Calculated properties

Within transition-state theory on rev-vdW-DF2//r2SCAN+rVV10, the reaction N-H* + Ru(EtCp)(NC4H4) → N-Ru(EtCp)* + pyrrole (Ru(EtCp)(NC4H4) = (ethylcyclopentadienyl)(pyrrolyl)ruthenium) on β-Si₃N₄(0001) slab carrying 6.0 OH and 6.0 NH surface groups per nm² (1.50 nm² surface unit cell, gas-phase pressure of 10 Pa) (remark: this method missed its lab check on sticking probabilities; a higher saddle may lie on the way; other bonds change too; the saddle may be that of another motion; the slab has a lower form; with estimated vibrations) is found to have a log10 of the forward rate constant from the adsorbed state (s⁻¹) at 250 °C of -0.7.

The I2 stacking fault on (0001) in AlN (space group P6₃mc) (2% biaxial tensile strain in the plane, periodic repeat of 49 Å) was studied in HSE06 on r2SCAN geometries (remark: not checked against measurements), where its calculated narrowing of the energy gap Eg equals 0.352 eV, its ΔEv relative to the perfect crystal equals 0.075 eV, its conduction-band-edge shift with respect to the defect-free crystal, ΔE_CBM equals -0.278 eV and its calculated reference band gap, defect-free bulk equals 5.167 eV.

gaseous Rh(OMe) (name: methoxorhodium) was studied in ωB97M-V//ωB97X-D3(BJ) (remark: a ground state's spin is unsure; spin-contaminated), where its Rh 5s character of the excess-electron orbital in the relaxed anion equals 78 %, its Rh 4d character of the excess-electron orbital in the relaxed anion equals 14 %, its proportion of the additional electron's orbital in the relaxed negative ion not described by the free atoms' occupied shells equals 7 % and its r_rms (added-electron orbital, anion at its optimized geometry) equals 2.3 angstrom.

An N atom (bonded to H and 2 C, and to Si of the surface) of intact adsorbed HNEt2 on bare Si(100), with buckled dimers (p(2×2)) (coverage 0.85 per nm²) was studied in r2SCAN ΔSCF on r2SCAN+rVV10 geometries, where its N 1s core-electron binding energy (CEBE) from the adsorbate-free substrate's vacuum level on a scale anchored to one measured line equals 406.05 eV.

Within ωB97X-D3(BJ), gaseous SiF3(acac)⁻ (doublet, anion of: (acetylacetonato)trifluorosilane) is found to have a Hirshfeld spin population on the acetylacetonato ligand of 0.98.

Al₀.₇₅Sc₀.₂₅N in the flat-layer P6_3/mmc-type hexagonal structure (planarity imposed), cation sites 6.25% occupied by Si and 2.08% vacant for charge neutrality (unstressed, disorder represented by a single Al₃₂Sc₁₂Si₃N₄₈ quasirandom cell) was studied in HSE06 on r2SCAN+rVV10 geometries (remark: not checked against measurements), where its valence-band maximum relative to that of the wurtzite phase, aligned at the anions equals 0.47 eV and its E_CBM − E_CBM(wurtzite), aligned at the anions equals -0.34 eV.

CH₃CHCH₂_ads → CH₃CHCH_ads + H_ads on silicon-terminated tetragonal MoSi₂(112) was studied in rev-vdW-DF2 (remark: not checked against measurements), where its ΔrE for separately adsorbed species equals 0.07 eV.

An oxygen-on-nitrogen antisite in sinoite (Si₂N₂O) (charge -1, C1 symmetry, atom: the defect's O, with 2 Si as neighbours) was studied in HSE06 at r2SCAN's lattice, where its Einstein frequency along the stiffest axis (all other atoms fixed) equals 973 cm^-1.

rearranged OH-terminated amorphous InGaZnO₄ after adsorption of 0.9 HCl/nm² (surface unit cell of 1.16 nm²) was studied in r2SCAN+rVV10 (remark: a rebuilt layer, which a real surface needn't reach; one patch of a glass that a learned potential made), where its ⟨q_Bader⟩ before modification, surface In sites taking up 1 added Cl equals 1.98 e, its Q_Bader (mean, after modification) of surface In bonded to 1 added Cl equals 1.92 e, its mean In–O back-bond length before modification, for back bonds that stay intact, surface In bonded to 1 of the added Cl equals 2.209 angstrom and its mean In–O back-bond length after modification, intact back bonds of surface In bonded to 1 added Cl equals 2.220 angstrom.

a CH3COCHCOCH3 adsorbate layer on the ruthenium (0001) surface (1.59 nm² cell, acac: acetylacetonate) was studied in rev-vdW-DF2 (remark: not checked against measurements), where its average formation energy per adsorbate at a coverage of 0.6 nm⁻², relative to gas-phase CH₄, H₂O and H₂ equals 3.56 eV, its average formation energy per adsorbate at a coverage of 1.3 nm⁻², relative to gas-phase CH₄, H₂O and H₂ equals 3.57 eV, its average formation energy per adsorbate at a coverage of 1.9 nm⁻², relative to gas-phase CH₄, H₂O and H₂ equals 3.62 eV, its average formation energy per adsorbate at a coverage of 2.5 nm⁻², relative to gas-phase CH₄, H₂O and H₂ equals 3.84 eV, its average formation energy per adsorbate at a coverage of 3.1 nm⁻², relative to gas-phase CH₄, H₂O and H₂ equals 3.97 eV and its average formation energy per adsorbate at a coverage of 3.8 nm⁻², relative to gas-phase CH₄, H₂O and H₂ equals 4.31 eV.

Within PBE0-D3(BJ)//ωB97X-D3(BJ), AsO₂F → AsO₂ + F (gas phase) (remark: not checked against measurements) is found to have a bond dissociation energy at 0 K of 3.71 eV.

Nickel in an interstitial position in 4H-SiC (neutral defect in the 4H polytype) was studied in PBEsol (partly with r2SCAN force constants) + T-matrix (remark: not checked against measurements; from a small supercell, whose images affect the defect strongly), where its resonant frequency of phonon–defect scattering equals 4.9 THz.

Within RPBE//rev-vdW-DF2, COOH* → CO* + OH* on the Si-terminated C49-TiSi₂(021) surface (a < c < b) is found to have an ETS − EIS, with the adsorbed reactant as initial state of 0.83 eV.

Within transition-state theory on PBE0-D3(BJ), the gas-phase reaction SiEt(OMe)3 → SiH(OMe)3 + C2H4 (remark: not checked against measurements) is found to have a log10 of the high-pressure-limit unimolecular rate constant k∞ in s⁻¹ at 200 °C of -25.4, a log10 of the high-pressure-limit unimolecular rate constant k∞ in s⁻¹ at 300 °C of -18.8 and a log10 of the high-pressure-limit unimolecular rate constant k∞ in s⁻¹ at 400 °C of -14.1.

Within DD-r2SCAN, Pd on Hf's site in monoclinic HfO2 (space group P21/c) (net spin 1 μB at charge -3 and 0 μB at charge -4) (remark: it has rearranged away from the named sites; a lower electronic state was found; the host also self-traps holes; such values missed their lab check) is found to have an Eem^vert (h⁺ capture, initial q = -4) of 3.38 eV.

The band of the Si-O stretch of OH bonded to Ru and Si (mixed with the motion of the slab's own bonds; bend of CH bonded to two C and Ru; one mode per cell) at the reacting site after the step O-H* + Ru(EtCp)(dmpd) → O-Ru(EtCp)* + Hdmpd (dmpd = 2,4-dimethylpentadienyl) on (101) surface of α-cristobalite SiO₂ with 4.9 Q³ silanols/nm² (1.6 nm² supercell) was studied in GGA-PBEsol (remark: not checked against measurements; the product may have lower forms), where its infrared intensity I⊥ (per cell, field perpendicular to the surface plane) equals 23 km/mol.

wurtzite GaN with Ca on 4.17% of the cation sites and Nb on 2.08% of the cation sites (stress-free, one quasi-random Ga45Ca2NbN48 cell, lowest unconstrained path found for polarization reversal in 48 formula units) was studied in DFT-LDA (remark: not checked against measurements), where its activation barrier for ferroelectric switching equals 110.0 meV per formula unit.

the gas-phase dissociation WO2(OH)(OtBu) → WO(OH)(OtBu) + O was studied in PBE0-D3(BJ)//ωB97X-D3(BJ) (remark: not checked against measurements), where its bond dissociation energy at 0 K equals 6.97 eV.

The etch step SOCl2(g) → Cl (on 1 Mg) + SOCl (on 2 Mg and 1 O) (SOCl2 breaking its S-Cl bond) on clean MgO(100) (1.41 nm² supercell) was studied in r2SCAN+rVV10 (remark: charges from the smooth valence density), where its transition-state Bader charge summed over all atoms of the incoming gas equals -0.49 e and its total Bader charge of the gas-derived atoms in the adsorbed product state equals -0.41 e.

Within rev-vdW-DF2//r2SCAN+rVV10, the etch step *Ta + *OH + HF(g) → *Ta-F + H2O(g) (HF turning OH into H2O) on OH-functionalized amorphous Ta₂O₅ at 4.7 OH/nm² (at a site with one Ta that starts bonded to O at 1.88, O at 1.93, O at 1.98, O at 2.01, O at 2.02 and O at 2.14 Å, 1.27 nm² cell) (remark: not checked against measurements; a better way to the gas may need less; one patch of a glass that a learned potential made; the surface is metastable, as it has a lower form) is found to have a desorption energy E_des of the volatile product of 1.16 eV.

Within rev-vdW-DF2, an ordered monolayer of the thiol C12H23F3S (R-SH → RS* + H*, R = 12,12,12-trifluorododecyl, H* on a surface anion) on adsorbate-free α-Al₂O₃(0001) (areal density 3.41 nm⁻², 2-molecule supercell) (remark: this kind of calculation missed its lab check) is found to have a z_max(molecules) − z_max(uncoated surface), excluding H atoms of 12.9 angstrom.

oxygen vacancy near the HfO₂/GaN(0001) interface (interface 1 between GaN (Ga face, (0001)) and amorphous HfO₂, 2.5 Å into the HfO₂, 3 Hf nearest neighbours) was studied in HSE (remark: one site in one model; one charge is only metastable; a lower structure may be missing; this method missed its lab check), where its +2/+1 trap level above the GaN valence band edge equals 3.77 eV, its trap level (+2/+1) below EC of GaN equals -0.56 eV, its (+2/+1) charge transition level above the VBM of amorphous HfO₂ equals 4.70 eV and its separation between the amorphous HfO₂ conduction-band edge and the +2/+1 trap level, EC − Et equals 0.86 eV.

Within PBEsol on r2SCAN+rVV10 geometries, perovskite-phase SrTiO₃ with Ba occupying 4 of the Sr sites in 8 formula units (one quasi-random cell, (001) film at +2% biaxial strain, space group Ama2, pseudocubic axes a ≤ b) (remark: this method missed its lab check; for one orientation of the dopants) is found to have an optical dielectric constant ε_opt (E ∥ a) of 5.60, a b-axis optical permittivity of 5.60 and a clamped-ion dielectric constant in the c direction of 6.14.

A zinc dopant on a nickel site in MnP-type NiSi was studied in GGA-PBEsol (remark: not checked against measurements), where its lowest eigenvalue of the elastic dipole tensor (positive for lattice expansion) equals 4.3 eV, its intermediate eigenvalue of the elastic dipole tensor (positive for lattice expansion) equals 7.1 eV and its maximum eigenvalue of the elastic dipole tensor Pij (positive = expansive) equals 8.3 eV.